First-principles data

LAK on r2SCAN geometries predicts that an O atom (bonded to 3 In and 1 Ga; 3.90 Å from the defect) at interstitial H (charge -1; as H on metal; nearest metals Ga at 1.5 Å, Ga at 3.0 Å, In at 3.0 Å, Ga at 3.1 Å and Ga at 3.2 Å) in amorphous In-Ga oxide (In:Ga = 3:1) (remark: such values missed their lab check; a learned potential made the glass; usually not the lowest form at this charge) has a ¹⁷O quadrupole coupling C_Q (eQV_zz/h) of 1.68 MHz.
DFT (r2SCAN) predicts that an O atom (bonded to 1 Ga and 2 Zn; 3.76 Å from the defect) at an O vacancy (charge 0; the missing O was bonded to 3 In and 1 Ga; nearest metals In at 1.8 Å, In at 2.0 Å, In at 2.2 Å, Ga at 2.4 Å and Ga at 3.3 Å) in amorphous form of InGaZnO4 (remark: such values missed their lab check; a learned potential made the glass) has a ¹⁷O quadrupole coupling C_Q (eQV_zz/h) of 4.31 MHz and a quadrupolar asymmetry of 0.56.
r2SCAN with semicore states predicts that an O atom (bonded to 2 In, 1 Ga and 1 Zn at 1.83 to 2.40 Å) in amorphous In-Ga-Zn oxide (In:Ga:Zn = 5:1:3) (defect-free, quenched sample 1) (remark: such values missed their lab check; a learned potential made the glass) has a ¹⁷O quadrupole coupling C_Q (eQV_zz/h) of 1.77 MHz.
LAK on r2SCAN geometries gives an O atom (bonded to 2 In and 2 Zn; 3.20 Å from the defect) at interstitial H (charge -1; as a hydroxyl; nearest metals Zn at 2.4 Å, Ga at 2.4 Å, Zn at 2.6 Å, Ga at 2.9 Å and Zn at 3.2 Å) in amorphous mixed oxide of indium, gallium and zinc in the atomic proportions 1:3:6 (remark: such values missed their lab check; a learned potential made the glass; it may ionize in a larger cell; metals trap two of the electrons, and in HSE06 such forms are almost never as stable as charge +1) a ¹⁷O quadrupole coupling C_Q (eQV_zz/h) of 2.38 MHz.
LAK on r2SCAN geometries gives an O atom (bonded to 2 Ga; to 2 Ga and 1 Zn without the defect; 1.47 Å from the defect) at interstitial H (charge -1; as a hydroxyl; nearest metals Zn at 2.2 Å, Ga at 2.5 Å, Ga at 2.7 Å, In at 2.8 Å and Ga at 3.0 Å) in amorphous mixed oxide of indium, gallium and zinc in the atomic proportions 1:3:2 (remark: such values missed their lab check; a learned potential made the glass; it may ionize in a larger cell; metals trap two of the electrons, and in HSE06 such forms are almost never as stable as charge +1; includes a lasting rearrangement of the glass; the sign means little, as η is near 1) a ¹⁷O quadrupole coupling C_Q (eQV_zz/h) of -4.49 MHz.
HSE06 on r2SCAN geometries predicts that an O atom (bonded to 4 Zn; 3.35 Å from the defect) at an O vacancy holding one H (charge +1; as H on metal; the missing O was bonded to 3 In and 1 Zn; nearest metals Zn at 1.9 Å, In at 2.2 Å, In at 2.6 Å, In at 2.7 Å and Zn at 2.7 Å) in amorphous In-Zn oxide (In:Zn = 1:1) (remark: such values missed their lab check; a learned potential made the glass; the sign means little, as η is near 1) has a ¹⁷O quadrupole coupling C_Q (eQV_zz/h) of 2.37 MHz.
DFT (r2SCAN) predicts that an O atom (bonded to 3 Ga at 1.88 to 1.91 Å) in amorphous In-Ga-O with In:Ga = 1:5 (pristine structure from quench run 2) (remark: such values missed their lab check; a learned potential made the glass) has a ¹⁷O quadrupole coupling C_Q (eQV_zz/h) of 6.45 MHz and a quadrupolar asymmetry of 0.19.
DFT (r2SCAN) gives an O atom (of a hydroxyl; neighbours Ga at 1.84 Å (which has 4 O), Ga at 1.94 Å (3 O); H at 1.044 Å; 1.04 Å from the defect) at interstitial H (charge -1; as a hydroxyl; nearest metals Ga at 2.5 Å, Ga at 2.6 Å, Ga at 2.6 Å, Ga at 2.7 Å and Ga at 3.0 Å) in amorphous form of Ga2O3 (remark: such values missed their lab check; a learned potential made the glass; metals trap two of the electrons, and in HSE06 such forms are almost never as stable as charge +1) a ¹⁷O quadrupole coupling C_Q (eQV_zz/h) of 5.97 MHz and a quadrupolar asymmetry of 0.49.
HSE06 on r2SCAN geometries predicts that an O atom (bonded to 2 In and 1 Ga; 2.81 Å from the defect) at an O vacancy (charge 0; the missing O was bonded to 1 In and 2 Ga; nearest metals Ga at 1.6 Å, Ga at 1.8 Å, In at 2.2 Å, Ga at 3.2 Å and Ga at 3.5 Å) in amorphous In-Ga-O with In:Ga = 1:2 (remark: such values missed their lab check; a learned potential made the glass) has a ¹⁷O quadrupole coupling C_Q (eQV_zz/h) of 4.00 MHz.
HSE06 on r2SCAN geometries gives an O atom (bonded to 2 In and 2 Ga; to 1 In and 2 Ga without the defect; 3.27 Å from the defect) at interstitial H (charge -1; as a hydroxyl; nearest metals Zn at 2.3 Å, Ga at 2.5 Å, Ga at 2.5 Å, Zn at 2.6 Å and Zn at 2.8 Å) in amorphous In-Ga-Zn oxide (In:Ga:Zn = 2:1:2) (remark: such values missed their lab check; a learned potential made the glass; metals trap two of the electrons, and in HSE06 such forms are almost never as stable as charge +1) a ¹⁷O quadrupole coupling C_Q (eQV_zz/h) of 4.64 MHz.
r2SCAN with semicore states predicts that an O atom (bonded to 4 In at 2.13 to 2.39 Å) in amorphous mixed oxide of indium, gallium and zinc in the atomic proportions 4:2:3 (pristine structure from quench run 3) (remark: such values missed their lab check; a learned potential made the glass) has a ¹⁷O quadrupole coupling C_Q (eQV_zz/h) of 3.17 MHz.
LAK on r2SCAN geometries predicts that an O atom (bonded to 3 In and 1 Zn; to 2 In and 1 Zn without the defect; 3.56 Å from the defect) at an O vacancy (charge 0; the missing O was bonded to 3 In and 1 Zn; nearest metals Zn at 1.6 Å, In at 1.9 Å, In at 2.5 Å, In at 2.9 Å and In at 3.1 Å) in amorphous mixed oxide of indium, gallium and zinc in the atomic proportions 3:1:2 (remark: such values missed their lab check; a learned potential made the glass; it may ionize in a larger cell) has a ¹⁷O quadrupole coupling C_Q (eQV_zz/h) of 1.94 MHz.
r2SCAN with semicore states gives an O atom (bonded to 2 Ga and 1 Zn at 1.82 to 1.92 Å) in amorphous Ga-Zn-O with Ga:Zn = 1:2 (pristine structure from quench run 2) (remark: such values missed their lab check; a learned potential made the glass) a ¹⁷O quadrupole coupling C_Q (eQV_zz/h) of 5.39 MHz.
LAK on r2SCAN geometries predicts that an O atom (bonded to 2 Ga and 1 Zn; 2.90 Å from the defect) at an O vacancy holding one H (charge -1; as H on metal; the missing O was bonded to 3 Ga; nearest metals Ga at 1.8 Å, Ga at 2.4 Å, Ga at 2.5 Å, Ga at 2.6 Å and Zn at 3.0 Å) in amorphous Ga-Zn-O with Ga:Zn = 2:1 (remark: such values missed their lab check; a learned potential made the glass; metals trap two of the electrons, and in HSE06 such forms are almost never as stable as charge +1) has a ¹⁷O quadrupole coupling C_Q (eQV_zz/h) of -4.76 MHz.
HSE06 on r2SCAN geometries predicts that an O atom (bonded to 4 In; 3.50 Å from the defect) at interstitial H (charge -1; as a hydroxyl; nearest metals In at 2.6 Å, In at 2.7 Å, In at 2.8 Å, In at 2.9 Å and In at 2.9 Å) in amorphous In-Zn-O with In:Zn = 5:1 (remark: such values missed their lab check; a learned potential made the glass; it may ionize in a larger cell; metals trap two of the electrons, and in HSE06 such forms are almost never as stable as charge +1; includes a lasting rearrangement of the glass) has a ¹⁷O quadrupole coupling C_Q (eQV_zz/h) of -2.60 MHz.
DFT (r2SCAN) predicts that an O atom (bonded to 2 In and 1 Ga; to 2 In, 1 Ga and 1 Zn without the defect; 4.00 Å from the defect) at an O vacancy holding one H (charge +1; as H on metal; the missing O was bonded to 3 In and 1 Zn; nearest metals In at 1.9 Å, In at 2.2 Å, In at 2.3 Å, Ga at 3.5 Å and Zn at 3.5 Å) in amorphous In-Ga-Zn oxide (In:Ga:Zn = 2:1:1) (remark: such values missed their lab check; a learned potential made the glass; includes a lasting rearrangement of the glass; the sign means little, as η is near 1) has a ¹⁷O quadrupole coupling C_Q (eQV_zz/h) of 3.20 MHz and a quadrupolar asymmetry of 0.98.
LAK on r2SCAN geometries gives an O atom (bonded to 1 In, 1 Ga and 2 Zn; 3.96 Å from the defect) at interstitial H (charge +1; as a hydroxyl; nearest metals Zn at 2.5 Å, Zn at 2.5 Å, In at 2.6 Å, Zn at 2.7 Å and In at 2.7 Å) in amorphous In-Ga-Zn oxide (In:Ga:Zn = 1:1:4) (remark: such values missed their lab check; a learned potential made the glass; includes a lasting rearrangement of the glass) a ¹⁷O quadrupole coupling C_Q (eQV_zz/h) of 3.50 MHz.
r2SCAN with semicore states gives an O atom (bonded to 1 In, 2 Ga and 1 Zn at 1.88 to 2.26 Å) in amorphous mixed oxide of indium, gallium and zinc in the atomic proportions 2:2:1 (pristine structure from quench run 6) (remark: such values missed their lab check; a learned potential made the glass; the sign means little, as η is near 1) a ¹⁷O quadrupole coupling C_Q (eQV_zz/h) of 3.09 MHz.
DFT (r2SCAN) gives an O atom (bonded to 1 In and 2 Ga; 2.86 Å from the defect) at interstitial H (charge +1; as a hydroxyl; nearest metals Ga at 2.4 Å, In at 2.7 Å, Ga at 2.8 Å, Ga at 3.0 Å and In at 3.2 Å) in amorphous In-Ga oxide (In:Ga = 2:1) (remark: such values missed their lab check; a learned potential made the glass) a ¹⁷O quadrupole coupling C_Q (eQV_zz/h) of 5.80 MHz and a quadrupolar asymmetry of 0.04.
HSE06 on r2SCAN geometries gives an O atom (bonded to 2 In and 2 Zn; 2.60 Å from the defect) at interstitial H (charge +1; as a hydroxyl; nearest metals In at 2.5 Å, Zn at 2.6 Å, In at 2.8 Å, In at 2.8 Å and Zn at 2.8 Å) in amorphous mixed oxide of indium, gallium and zinc in the atomic proportions 3:1:1 (remark: such values missed their lab check; a learned potential made the glass; includes a lasting rearrangement of the glass) a ¹⁷O quadrupole coupling C_Q (eQV_zz/h) of 2.31 MHz.
DFT (r2SCAN) gives an O atom (bonded to 4 In at 2.10 to 2.32 Å) (the lower in coupling of 2 such) in amorphous form of In2O3 (pristine structure from quench run 3) (remark: such values missed their lab check; a learned potential made the glass) a ¹⁷O quadrupole coupling C_Q (eQV_zz/h) of -2.50 MHz and a quadrupolar asymmetry of 0.36.
DFT (r2SCAN) predicts that an O atom (bonded to 2 In and 2 Ga; 3.17 Å from the defect) at an O vacancy (charge 0; the missing O was bonded to 3 In and 1 Ga; nearest metals Ga at 1.8 Å, In at 1.8 Å, In at 2.2 Å, In at 2.5 Å and Ga at 3.3 Å) in amorphous In-Ga oxide (In:Ga = 1:1) (remark: such values missed their lab check; a learned potential made the glass) has a ¹⁷O quadrupole coupling C_Q (eQV_zz/h) of -1.94 MHz and a quadrupolar asymmetry of 0.81.
LAK on r2SCAN geometries gives an O atom (bonded to 2 Ga and 1 Zn; 3.25 Å from the defect) at an O vacancy (charge 0; the missing O was bonded to 1 Ga and 3 Zn; nearest metals Ga at 1.6 Å, Zn at 1.8 Å, Zn at 2.5 Å, Zn at 2.7 Å and Ga at 3.6 Å) in amorphous Ga-Zn oxide (Ga:Zn = 1:1) (remark: such values missed their lab check; a learned potential made the glass; the sign means little, as η is near 1) a ¹⁷O quadrupole coupling C_Q (eQV_zz/h) of -4.31 MHz.
HSE06 on r2SCAN geometries predicts that an O atom (bonded to 2 In and 1 Ga; 2.31 Å from the defect) at an O vacancy (charge +2; the missing O was bonded to 2 In, 1 Ga and 1 Zn; nearest metals In at 2.2 Å, Ga at 2.3 Å, In at 2.3 Å, Zn at 2.9 Å and Zn at 3.4 Å) in amorphous mixed oxide of indium, gallium and zinc in the atomic proportions 2:1:3 (remark: such values missed their lab check; a learned potential made the glass; includes a lasting rearrangement of the glass) has a ¹⁷O quadrupole coupling C_Q (eQV_zz/h) of 4.63 MHz.
DFT (r2SCAN) gives an O atom (bonded to 3 In and 1 Ga; 3.10 Å from the defect) at an O vacancy holding two H (charge 0; as two H on metals; the missing O was bonded to 2 In, 1 Ga and 1 Zn; nearest metals Ga at 2.0 Å, In at 2.4 Å, Zn at 2.4 Å, In at 2.5 Å and In at 3.2 Å) in amorphous mixed oxide of indium, gallium and zinc in the atomic proportions 4:1:1 (remark: such values missed their lab check; a learned potential made the glass) a ¹⁷O quadrupole coupling C_Q (eQV_zz/h) of 3.38 MHz and a quadrupolar asymmetry of 0.52.
LAK on r2SCAN geometries predicts that an O atom (bonded to 1 In, 1 Ga and 1 Zn; 2.60 Å from the defect) at an O vacancy holding two H (charge 0; as two H on metals; the missing O was bonded to 1 In, 2 Ga and 1 Zn; nearest metals Zn at 1.9 Å, Ga at 2.0 Å, In at 2.2 Å, Ga at 3.0 Å and Ga at 3.2 Å) in amorphous mixed oxide of indium, gallium and zinc in the atomic proportions 1:2:1 (remark: such values missed their lab check; a learned potential made the glass; includes a lasting rearrangement of the glass) has a ¹⁷O quadrupole coupling C_Q (eQV_zz/h) of 4.59 MHz.
DFT (r2SCAN) predicts that an O atom (bonded to 1 In, 1 Ga and 1 Zn at 1.82 to 2.29 Å) in amorphous mixed oxide of indium, gallium and zinc in the atomic proportions 1:1:2 (pristine structure from quench run 4) (remark: such values missed their lab check; a learned potential made the glass) has a ¹⁷O quadrupole coupling C_Q (eQV_zz/h) of 5.44 MHz and a quadrupolar asymmetry of 0.34.
LAK on r2SCAN geometries gives an O atom (bonded to 1 In and 2 Ga; 2.98 Å from the defect) at an O vacancy holding one H (charge -1; as H on metal; the missing O was bonded to 1 In and 2 Ga; nearest metals Ga at 1.6 Å, Ga at 2.2 Å, In at 2.5 Å, Ga at 2.7 Å and Ga at 3.5 Å) in amorphous In-Ga-Zn oxide (In:Ga:Zn = 2:3:1) (remark: such values missed their lab check; a learned potential made the glass; it may ionize in a larger cell; metals trap two of the electrons, and in HSE06 such forms are almost never as stable as charge +1) a ¹⁷O quadrupole coupling C_Q (eQV_zz/h) of 4.65 MHz.